DFT-r2SCAN predicts that Na2AgAuSe2 in C2/m has an atomic volume of 26.6 Å³/atom.
DFT-r2SCAN predicts that half-Heusler HfPtGe has an atomic volume of 19.2 Å³/atom.
r²SCAN+rVV10 predicts that MnTaTe in F-43m has an atomic volume of 17.3 Å³/atom.
r²SCAN+U predicts that Na3CaFe2(PO4)3 in C2/c has an atomic volume of 11.6 Å³/atom.